Calculated properties

With B3LYP-D4/C-PCM, we obtain for the fifth intermediate in the aqueous oxidation of the Ge-Ge bond of GeF3-GeH3 (a cluster model of germanium) by HO2⁻ (3 further explicit waters, etchant at 1 mol/L, multistep oxidation; at this point: adduct) a Ge(central)–Ge(leaving) bond length of 2.454 Å, an interatomic distance between Ge and O in the new bond of 2.121 Å and a new bond–leaving group bond angle of 91 deg.
Calculations on RhSc₃C₄ in C2/m, monoclinic (r2SCAN structure, axes c < a < b) with r²SCAN with spin–orbit coupling yield a ρλ product (constant mean free path, from the direction-averaged conductivity) of 41.3 ×10⁻¹⁶ Ω m².
Calculations on AlCl2 adsorbed on Al-terminated Al3Ti(110) with RPBE//rev-vdW-DF2 (remark: the same calculation in rev-vdW-DF2 missed its lab check) yield an energy of formation from Al(s), HCl(g) and H₂(g) of -2.84 eV.
With LAK + Boltzmann transport with a constant relaxation time, we obtain for melonite (NiTe₂) (r2SCAN structure) (remark: the same calculation in r2SCAN missed its lab check on Hall coefficients for a constant mean free path; without dispersion, so weakly bound layers or chains may lie too far apart; a component's sign depends on the scattering that is assumed) a low-field Hall coefficient R0 for H ∥ a at T = 295 K of -1.35 ×10⁻¹⁰ m³/C, an ordinary Hall coefficient R0 in the low-field limit (T = 295 K, H ∥ c, negative for electrons) of -2.42 ×10⁻¹⁰ m³/C and an ordinary Hall effect (OHE) coefficient averaged over orientations at 295 K (weak field, negative for electrons) of -1.71 ×10⁻¹⁰ m³/C.
Calculations on an O atom (in C5O5W; bonded to C; one of 3 alike) of reacted W(CO)6 (split into C5O5W (on Ru) and CO (on Ru)) on (2×2)-O_hcp/Ru(0001) at θ_O = 0.25 (coverage 0.99 per nm²) with r²SCAN ΔSCF on r²SCAN+rVV10 geometries (remark: its lab check passed, but had no case like this; other products may be lower) yield an O 1s BE (vs. EF, one-point calibration to experiment) of 532.39 eV.
With r²SCAN+rVV10, we obtain for SiH₃(NiPr₂) on fully dehydroxylated α-quartz SiO₂(0001), closed by siloxane bridges (coverage 0.70 per nm², intact) a slab deformation energy of 0.00 eV, a molecular deformation energy on adsorption of 0.00 eV, an interaction energy of the strained adsorbate and surface in the distortion/interaction analysis of -0.45 eV and a nonlocal vdW term of the adsorption energy of -0.35 eV.
With r²SCAN-D4//ωB97X-D3(BJ), we obtain for dissociative electron capture by gaseous TaF₄(NCO) to give TaF₃(NCO) + F⁻ (remark: not checked against measurements) a 0 K thermochemical limit for the reaction of 2.75 eV.
With r²SCAN+rVV10//rev-vdW-DF2, we obtain for the reaction Ni(iPr-amd)* → Ni* + iPr-amd* on Ni/Si-terminated NiSi(111) (iPr-amd: N,N'-diisopropylacetamidinate) (remark: this method puts whole depositions too far uphill) a ΔE_rxn (species adsorbed separately) of -0.13 eV.
With a mean-field microkinetic model on r²SCAN+rVV10//rev-vdW-DF2 (worse than guessing on published processes), we obtain for thermal atomic layer deposition of iridium on Ir(111) from sequential pulses of (MeCp)Ir(cod), HI and H₂ (doses: 10 Pa for 2 s then 100 Pa for 10 s then 100 Pa for 10 s, with 5 s purges, cod: 1,5-cyclooctadiene) (remark: this model missed its lab check; the model has no sink for the precursor's carbon, so any that stays limits growth; self-limited growth) a net per-cycle Ir growth at 400 °C of 1.2 atoms/nm².
With LAK on r²SCAN geometries, we obtain for an O atom (bonded to 4 Ga at 1.89 to 2.07 Å) in low-density amorphous InGaZnO₄ (5.53 g/cm³) (defect-free, quenched sample 7) (remark: such values missed their lab check; a learned potential made the glass) a C_Q(¹⁷O) of -2.15 MHz.
With a collision-limit estimate on CCSD(T)//PBE0-D3(BJ), we obtain for the gas-phase reaction YCl3 → YCl2 + Cl (remark: not checked against measurements) a log10 of the upper limit to the high-pressure-limit rate constant (s⁻¹) at 200 °C of -39.4, a log10 of the upper limit to the high-pressure-limit rate constant (s⁻¹) at 300 °C of -29.5 and a log10 of the upper limit to the high-pressure-limit rate constant (s⁻¹) at 400 °C of -22.6.
With PBE0-D3(BJ)//ωB97X-D3(BJ), we obtain for gaseous Mo(CO)6 (name: hexacarbonylmolybdenum) (remark: not checked against measurements) an AEA of 0.60 eV and an anion VDE of 1.55 eV.
With DFT (r2SCAN), we obtain for interstitial H in amorphous In-Ga oxide (In:Ga = 1:5) (charge +1, as a hydroxyl whose O is bonded to Ga at 1.85 Å, In at 2.12 Å, with the next O 1.54 Å from H) (remark: a learned potential made the glass; this method's wavenumbers just missed their lab check) an O-H stretching mode frequency (harmonic) of 2653 cm-1, a R_O-H of 1.019 Å and a Bader charge of H of 0.63 e.
With DFT (r2SCAN), we obtain for an ordered alloy with In substituting for 1 of 8 Al atoms in AlN in P6₃mc, hexagonal (wurtzite structure, neutral Al7InN8 cell of symmetry P3m1, in shear on (10-10) along [-12-10], other stresses relaxed) a relative volume change at 21% shear strain of -1.9 %, a relative volume change at 22.3% shear strain of -2.2 %, a relative volume change at 24.5% shear strain of -2.8 % and a relative volume change at 28% shear strain of -4.0 %.
Calculations on gaseous NI2 (name: nitrogen diiodide) with ωB97M-V//ωB97X-D3(BJ) (remark: a ground state's spin is unsure; spin-contaminated) yield a ΔE for cation relaxation from the neutral equilibrium structure of -0.20 eV.
With r²SCAN-D4//ωB97X-D3(BJ), we obtain for the gas-phase DI channel e⁻ + SbHBr → 2e⁻ + SbH⁺ + Br (remark: not checked against measurements) a 0 K thermochemical limit for the reaction of 11.55 eV.
Calculations on the reaction cyclo[C(CHCH)CHCHCHCH]* + O* → cyclo[C(CHC)CHCHCHCH]* + OH* on Ni(111) with optB88-vdW//rev-vdW-DF2 (remark: the same calculation in rev-vdW-DF2 missed its lab check) yield an Ea relative to separately adsorbed reactants of 1.33 eV.
Calculations on C on Si's site next to interstitial C in 4H-SiC in P63mc (4H polytype, charge +2, Cs symmetry, atom: the other of the defect's two C, with 3 C as neighbours) with DFT (r2SCAN) yield a maximum eigenvalue of the atom's 3×3 on-site Hessian block (all other atoms frozen) of 55.3 eV/Å², a middle eigenvalue of the on-site force-constant matrix with all other atoms held fixed of 37.4 eV/Å² and a lowest eigenvalue of the single-atom Hessian (all other atoms frozen) of 20.9 eV/Å².
Calculations on an O atom (bonded to 3 Ga; 3.17 Å from the defect) at an O vacancy holding two H (charge +2; as one H on metal and a hydroxyl; the missing O was bonded to 3 Ga; nearest metals Ga at 1.8 Å, Ga at 1.9 Å, Ga at 2.2 Å, Ga at 2.8 Å and Ga at 2.9 Å) in am-Ga₂O₃ with DFT (r2SCAN) (remark: such values missed their lab check; a learned potential made the glass; the sign means little, as η is near 1) yield a C_Q(¹⁷O) of 5.46 MHz and an EFG asymmetry parameter η of 0.94.
With DFT (r2SCAN), we obtain for vacancy-mediated Cu diffusion in WSi₂ in I4/mmm, tetragonal (on Si's site, paired with a vacancy of Si) a Bader charge of Cu in the lowest-energy configuration of -0.16 e, a magnetic moment of Cu in the lowest-energy state of 0.0 μ_B, a relaxation volume Ω_rel of the lowest-energy state of -1.2 Å3, a shortest Cu-Si distance in the lowest-energy state of 2.50 Å and a shortest Cu-W distance in the lowest-energy state of 2.63 Å.
With detailed balance with unit sticking on rev-vdW-DF2, we obtain for MoI₃ on Mo(110) (remark: this method missed its lab check on binding energies; a bond is so stretched that an adsorbate may be little more than its pieces; some starts fell apart, so it may be short-lived) a log₁₀ of the desorption rate coefficient in s⁻¹ at 200 °C of -57.1, a log₁₀ of the desorption rate coefficient in s⁻¹ at 300 °C of -43.9 and a log₁₀ of the desorption rate coefficient in s⁻¹ at 400 °C of -34.7.
With HSE06 on r²SCAN+rVV10 geometries, we obtain for wurtzite GaN with 25% Zn and 25% Ti on the cation sublattice (stress-free, one quasi-random Ga24Zn12Ti12N48 cell, lowest unconstrained path found for polarization reversal in 48 formula units) (remark: not checked against measurements) a ferroelectric switching barrier of 82.8 meV per formula unit.
Calculations on iPr-dad adsorbed on Co/Si-terminated CoSi(100) (iPr-dad: 1,4-diisopropyl-1,4-diazabutadiene) with RPBE//rev-vdW-DF2 (remark: the same calculation in rev-vdW-DF2 missed its lab check) yield a binding energy to the surface (negative if bound) of -0.53 eV and a formation energy relative to CH₄(g), NH₃(g) and H₂(g) of 9.07 eV.
Calculations on the reaction Hf(NMe2)4 → Hf(NMe2)3* + NMe2* (Hf(NMe2)4 = tetrakis(dimethylamido)hafnium) at a full inhibitor layer of butanethiol (bound by BuSH → C4H9* + S* + ½ H2; 2.7 per nm²), less one molecule per cell, on clean tungsten (110) surface (1.48 nm² cell) with r²SCAN+rVV10 yield a Bader charge of the reacting W atom at the transition state of 0.41 e, a Bader charge of the reacting Hf atom at the transition state of 2.35 e and a Bader charge of the reacting N atom at the transition state of -1.21 e.
With HISS, we obtain for interstitial H near the interface of nitrided SiO2 on 4H-SiC(11-20) (3.8 Å into the amorphous SiO2 from interface 2, bonded to 1 N at charge +1, bonded to 1 Si at charge -1) (remark: one site in one model; its depth differs with its charge; the same calculation in HSE06 missed its lab check) an ε(+1/-1) − E_VBM, 4H-SiC of 2.82 eV.
With r²SCAN+rVV10, we obtain for the reaction SiH4(g) → SiH3* + H* (dissociative adsorption) at the two atoms of one dimer (bare Si and bare Si) on clean silicon-terminated germanium (001) surface, 2×1 (2.56 nm² cell) a Si-Si internuclear distance across the new bond in the optimized product structure of 2.35 Å and a d_H-Si (new bond, final state) of 1.49 Å.
Calculations on the initial uptake of MoOF4 with no inhibitor on bare Mo(110) versus AlN(0001), with NH2 on three in four of the top Al atoms and NH3 on the rest (precursor at 10 Pa) with transition-state theory on optB88-vdW//r²SCAN+rVV10 (no better than guessing on published processes) (remark: r2SCAN+rVV10 missed its lab check on sticking probabilities; first steps on ideal surfaces, not a film's selectivity; this approach missed its lab check on selectivity; uptake on AlN may be too low; uptake on Mo(110) may be too high) yield a log10 of the ratio of the uptake rate on Mo(110) to that on AlN at 250 °C of 2.0, a log10 of the ratio of the uptake rate on Mo(110) to that on AlN at 400 °C of 2.4 and a log10 of the ratio of the uptake rate on Mo(110) to that on AlN at 550 °C of 2.5.
With r²SCAN+rVV10 on rescaled rev-vdW-DF2 geometries, we obtain for the Cu_Si defect in the topmost plane of the Si-terminated (110) surface of Mo₃Si (remark: the same calculation in rev-vdW-DF2 missed its lab check on pure metals) a substitutional formation energy E_form (Cu supplied by solid copper, Si removed to solid silicon) of 2.02 eV and an energy of segregation from the corresponding site 3.2 Å deep to this site (negative if favorable) of 0.51 eV.
Calculations on the reaction CF₃CHF(g) → CF₃(g) + CHF(g) (parent molecule: 1,2,2,2-tetrafluoroethyl radical) with B2GP-PLYP-D3(BJ)//ωB97X-D3(BJ) (remark: not checked against measurements) yield a dissociation energy at 0 K of 3.91 eV.
Calculations on interstitial Cl in 2H-WS2 in P63/mmc with hybrid DFT (HSE06) yield a closest chlorine–sulfur distance, charge state +1 of 1.91 Å and a closest chlorine–sulfur distance, charge state -1 of 2.62 Å.
Calculations on Pb₃Ba in R-3m, rhombohedral (r2SCAN structure) with r²SCAN + Boltzmann transport with a constant mean free path (remark: this method missed its lab check; the bands' parts of the mean Hall coefficient nearly cancel, so unequal scattering could change even its sign; so anisotropic that a polycrystal's value can lie far from the mean) yield a low-field Hall coefficient R0 for H ∥ a at T = 295 K of 4.15 ×10⁻¹⁰ m³/C, an ordinary Hall coefficient R0 in the low-field limit (T = 295 K, H ∥ c, negative for electrons) of 6.61 ×10⁻¹⁰ m³/C and an ordinary Hall effect (OHE) coefficient averaged over orientations at 295 K (weak field, negative for electrons) of 4.97 ×10⁻¹⁰ m³/C.
Calculations on the reaction GeH4(g) + H* → GeH3* + H2(g) (exchange with a surface group; the molecule's Ge atom gives one of its own H atoms to the leaving group, and takes the surface's) at a surface Si atom at a step's edge on H-terminated Si(001)-(2×1) with nonrebonded SB steps (4.73 nm² cell) with r²SCAN+rVV10 yield a d_Ge-Si (new bond, final state) of 2.39 Å and a d_Ge-H (new bond, final state) of 1.52 Å.